Au2In3Sb (Cmmm) was studied in r2SCAN, where its crystallographic density Dx equals 9.76 g/cm3, its energy relative to the most stable decomposition products equals 60 meV per atom, its energy of cohesion equals 2.96 eV per atom and its total DOS at the Fermi energy equals 0.29 per eV per atom.

Within r2SCAN, FeP2Th (P4/nmm, tetragonal) is found to have a largest local moment of 1.26 μB, a magnetic polarization J of 0.00 T, an abs((N_↑ − N_↓)/(N_↑ + N_↓)) at EF of 0.0 % and a lowest energy among non-FM spin configurations, referenced to FM of -22 meV per magnetic atom.

MoO9PSi2 (Ccc2, orthorhombic) was studied in r2SCAN+U (remark: the magnetic order is undecided), where its net magnetic moment μ equals 0.00 μB per atom.

Ni2ZnGa (Fm-3m) was studied in r2SCAN, where its E_form equals -0.33 eV per atom.

C2Fe2O7 (P-1, triclinic) was studied in PBE, where its V/N equals 15.8 Å3/atom.

Within r2SCAN, As2CuY (P21/m, monoclinic) is found to have an E_form of -0.93 eV per atom.

Within r2SCAN, AsCeGd (I4/mmm, tetragonal) is found to have a V/N of 24.6 Å3/atom.

AsLuSe (P4/nmm, tetragonal) was studied in r2SCAN, where its V/N equals 21.1 Å3/atom.